We ran hybrid DFT (HSE06) on Sn(BF4)2 (space group C2/m, #12) and found that its calculated least direct gap is 6.70 eV and its calculated band gap with spin-orbit coupling is 6.26 eV.